Calculated properties

## Mn5V2O8(OH)4 (C2/m)
r2SCAN+U results
magnitude of the H quadrupole coupling constant: 0.286 MHz
highest H NQR frequency: 0.215 MHz

## CaCo12B6 (R-3m, #166)
DFT (r2SCAN) results
density of electronic states at ε_F: 0.55 per eV per atom